Calculations on N on C's site next to interstitial H in C in Fd-3m with r2SCAN yield a binding energy of the complex (positive if bound) for N_C⁺¹ + Hᵢ⁰ → (N_C–Hᵢ)⁺¹ of 1.28 eV and a binding energy of the complex (positive if bound) for N_C⁰ + Hᵢ⁰ → (N_C–Hᵢ)⁰ of 3.66 eV. With r²SCAN with HSE06 band edges, we obtain for Ta on the W site (Ta_W) in tetragonal BaWO₄ (remark: further charges may be stable) an ε(0/−1) − E_v of 1.86 eV and an E_c − ε(0/−1) of 4.46 eV. With r2SCAN, we obtain for the ilmenite AgSbO₃(0001) surface in R3̄ (terminated by Ag over 3 O, from the bulk band edges) an electron affinity (EA) of 4.85 eV. Calculations on Mo2Ni9Zn in P4/mmm with r2SCAN yield a magnetic moment of 0.16 μB per atom. Calculations on a complex of a Ga self-interstitial and B on the Ga site (Gaᵢ–B_Ga) in wurtzite GaN in P6₃mc with HSE06 (remark: the host may rearrange around B_Ga–Ga_i(-1)) yield a binding energy of the complex (positive if bound) for B_Ga⁰ + Gaᵢ⁺¹ + 2 e⁻ → (B_Ga–Gaᵢ)⁻¹ of 3.71 eV. Calculations on the (100) surface of NbRhSi in Pnma (ending in Nb over Nb) with r2SCAN yield a work function Φ of 3.87 eV. With r²SCAN with HSE06 band edges, we obtain for Ba vacancy in BaAl4S7 in Pmn21 (remark: further charges may be stable) a number of unpaired spins in charge state +2 of 0.00, a number of unpaired spins in charge state -1 of 1 and a number of unpaired spins in charge state -2 of 0.00. With r²SCAN+rVV10 with HSE06 band edges, we obtain for a Rb antisite on the Y site (Rb_Y) in RbYS₂ in R3̄m (remark: further charges may be stable) a number of unpaired spins in charge state -1 of 1 and a number of unpaired spins in charge state -2 of 0.00.